Calculated properties

* AgNi2Sn4 (space group R-3m): r2SCAN formation energy -0.12 eV/atom
* ordered SnSe0.75Te0.25 (space group Pm): rev-vdW-DF2 formation energy -0.42 eV/atom
* Pt5Zn3 (space group Cmmm): LAK (remark: doubtful: it includes the strain energy of another functional's geometry) formation energy -0.49 eV/atom
* HgZn4S2Te3 (space group R3m): PBEsol formation energy -0.41 eV/atom
* In6GaSb7 (space group R3): PBEsol formation energy -0.08 eV/atom
* Y2Sn3 (space group Cmcm): PBEsol formation energy -0.57 eV/atom
* δ-Al3Ni2: RPA@PBEsol (remark: doubtful: it includes the strain energy of another functional's geometry) formation energy -0.58 eV/atom [experimental value: formation enthalpy = -282.4 kJ/mol (hexagonal, 298 K)]
* CsSmO2 (space group R-3m): MACE-MPA-0 (machine-learned potential) formation energy -2.69 eV/atom
* Mo2SnS2Se4 (space group P3m1): r2SCAN+rVV10 formation energy -0.55 eV/atom
* Hf5Bi4 (space group I4/m): LDA formation energy -0.20 eV/atom
* SnGe2SeTe2 (space group Immm): optB88-vdW (remark: doubtful: it includes the strain energy of another functional's geometry) formation energy -0.21 eV/atom
* NaSrHfNbO6 (space group P4/nmm): r2SCAN formation energy -3.23 eV/atom